{"formula": "MoW3Se8", "case": "two-dimensional crystal", "xc": "GFN1-xTB (tight binding)", "remark": "doubtful: the cell and its end members may not have kept one structure", "energy of mixing from MoSe2 and WSe2 as such sheets [meV/atom]": 0.270}